DFT results

Within GGA-PBE, C$_{2}$CaCl$_{2}$O$_{4}$ [Fdd2] is found to have a formation energy from the elements of -1.66 eV atom⁻¹.
Experiment gives F3Fe (D0_12, R-3c) a formation enthalpy of -1041.8 kJ/mol, or -2.6994 eV/atom (298 K). Within r2SCAN+U, F$_{3}$Fe [R3] is found to have a formation energy from the elements of -2.61 eV atom⁻¹.
When Cs2O (hexagonal, R-3m) is measured, the formation enthalpy is -346 kJ/mol (298 K). Cs2O [Pnnm] was studied in r2SCAN+rVV10, where its formation energy from the elements equals -1.14 eV atom⁻¹.
Cl$_{6}$LuRb$_{3}$ [P2$_{1}$/c] was studied in r2SCAN+rVV10, where its formation energy from the elements equals -2.48 eV atom⁻¹.
Measurements on P4O10 (R3c) find a formation enthalpy of -713.2 kcal/mol (hexagonal (H form), 298 K). hexagonal P4O10 [R3c] was studied in r2SCAN+D4, where its formation energy from the elements equals -2.09 eV atom⁻¹.
Within r2SCAN+rVV10, PoSeS [R3m] is found to have a formation energy from the elements of -0.10 eV atom⁻¹.
Cl$_{2}$La$_{2}$S [R$\bar{3}$m] was studied in r2SCAN+rVV10, where its formation energy from the elements equals -2.52 eV atom⁻¹.
Experimentally, ZrTiO4 (Pbcn) has a formation enthalpy of -2024.1 kJ/mol (298 K). Within HSE, ordered Zr$_{0.5}$Ti$_{0.5}$O$_{2}$ [C2/m] is found to have a formation energy from the elements of -3.38 eV atom⁻¹.
Fe$_{4}$Na$_{5}$O$_{8}$ [P$\bar{4}$] was studied in r²SCAN, where its formation energy from the elements equals -1.61 eV atom⁻¹.
Within r2SCAN+rVV10, AuBi$_{2}$Rb$_{5}$ [C2/m] is found to have a formation energy from the elements of -0.49 eV atom⁻¹.
Co$_{4}$FeSi$_{2}$Ti [P4/mmm] was studied in r²SCAN, where its formation energy from the elements equals -0.54 eV atom⁻¹.
Within r2SCAN+U, F$_{6}$MoNb [P4/mmm] is found to have a formation energy from the elements of -2.86 eV atom⁻¹.